Computed values

At the r2SCAN+rVV10 level, a random alloy of BaAgP1−xSbx (x = 0.267) (P6_3/mmc) shows a V/N of 27.2 Å³ per atom.

According to r2SCAN+rVV10 with HSE06 band edges, F_O in HTeO3 (Pna2_1) (site 4a at 0.05 0.55 0.41) has an unpaired electron count at charge +1 of 0.00, an unpaired electron count at charge 0 of 1 and an unpaired electron count at charge -1 of 0.00.

According to r2SCAN, the (As_N–F_i) defect complex in alpha-GaN (remark: the host may rearrange around As_N–F_i(+1); As_N–F_i can rearrange into a lower defect; the host may rearrange around As_N–F_i(+3)) has a transition level ε(3+/+) measured from the VBM of 0.15 eV.

According to r2SCAN with HSE06 band edges, Mn_W in WSb2O6 (P-1) (site 2i at 0.23 0.27 0.01) (remark: further charges may be stable) has a ZPL position for hole capture by a center of charge -3 of 1.38 eV, a reorganization energy for hole capture by the q = -3 defect of 0.74 eV, a ⟨ħω⟩ (h⁺ capture, initial q = -3) of 60 meV, a Huang–Rhys factor (lower bound) for hole capture in the -3 charge state of 12.3, a ΔE_b (classical, nonradiative hole capture, q = -3) of 0.14 eV and a luminescence peak if a centre of charge -3 captures a hole radiatively of 0.64 eV.

According to r2SCAN, the (101) facet of Pt8In2As (P4/mmm) (terminated by half a layer of Pt over Pt and Pt) has an out-of-plane displacement of outer platinum atoms (positive away from the slab centre) of -0.29 Å.

At the r2SCAN with HSE06 band edges level, O_N in AlN (P4_2/mnm) (remark: further charges may be stable) shows a transition level ε(+/−) measured from the VBM of 4.81 eV and a transition level ε(+/−) measured down from the CBM of 0.39 eV.

At the r2SCAN level, the (010) facet of BaSb2B4O12 (C2/c) (terminated by 2 O over Ba (out of BaB2), 2 B (out of BaB2), 2 O and 2 O) shows a height of occupied surface states above the valence-band maximum (VBM) of 2.33 eV, an onset of empty surface states below the bulk CB edge of 1.70 eV and an isotropic surface stress f (tensile positive) of 0.8 N/m.

At the HSE06 level, interstitial Ti in 4H-SiC (P63mc) shows a transition level ε(+/0) measured from the VBM of 2.83 eV and a transition level ε(+/0) measured down from the CBM of 0.31 eV.